First-principles data

revTPSS predicts that CsRbAg6Se4 (Cm) (remark: doubtful: it includes the strain energy of another functional's geometry) has an energy of mixing from CsAg3Se2 and RbAg3Se2 in the C2/m structure of 1.418 meV/atom.